Substitutional aluminum on the tin site (Al_{Sn}) in rutile SnO2 (space group P42/mnm) (charge 0, spin 1/2, about C2v symmetry, nucleus: Sn with 6 O at 2.03 to 2.21 Å, 2.21 Å from the atom with the most spin, mean of 2 alike) was studied in PBEsol on HSE06 geometries (remark: the isotropic part lacks core polarization), where its a_iso(¹¹⁹Sn) equals 138 MHz and its anisotropic part (A∥ − a)/2 of the ¹¹⁹Sn hyperfine interaction equals 4.25 MHz.